First-principles data

DFT-r2SCAN run on monoclinic O2Zr, pair made of substitutional calcium on the zirconium site and substitutional niobium on the zirconium site (Ca_Zr–Nb_Zr), charge -1, atom: Nb with 7 O at 1.85 to 2.27 Å, part of the defect finished: Nb Bader charge q (ground state) = 2.80 e